DFT results

At the r2SCAN+rVV10 level, Cu2HgZn5Al2Te10 (C2) shows a cell volume per atom of 28.4 A^3/atom.